Simulation summary

Task: estimate the r2SCAN+U and HSE06 result for Ca2O6WY in P21/c, no. 14.
Answer: electronic permittivity 4.24, ionic permittivity 21.5, refractive index 2.06, birefringence 0.029, reflectance below the gap 0.120 and electronic polarisability 16.1 Å³ per formula unit

Task: estimate the r²SCAN result for Mg2O4Si in P-3m1, no. 164.
Answer: electronic permittivity 2.71, ionic permittivity 4.79, refractive index 1.65, birefringence 0.025, reflectance below the gap 0.060 and electronic polarisability 6.32 Å³ per formula unit
Experimentally, Mg2O4Si (forsterite) has a refractive index of 1.67 (at 589 nm, single value for birefringent crystal). Experimentally, Mg2O4Si (forsterite, Pnma) has a size of the birefringence of 0.035 (at 589 nm, gamma minus alpha).

Q: What does r²SCAN give for Ag2MgS4Sn in P-42m, no. 111 (at 300 kelvin)?
A: The median free path (heat carriers) is 6.9 nm, the median speed (heat carriers) is 1.9 km/s and the median lifetime (heat carriers) is 3.5 ps.

Task: estimate the r2SCAN+rVV10 result for C5H6O6U in P21/c, no. 14.
Answer: highest phonon frequency 3134 cm-1, mean phonon frequency 969 cm-1, Debye temperature of the mean phonon frequency 1858 K, widest phonon gap 1415 cm-1, zero point energy 180.2 meV/atom and isochoric specific heat at 298 K 0.506 J/(g K)